Q: What does HSE06 at r2SCAN's lattice give for a Hᵢ-Ta(Hf) pair in o-hafnium dioxide [Pca2₁] (charge 0, C1 symmetry)?
A: The bond length H-Ta (at the defect) is 1.761 Å.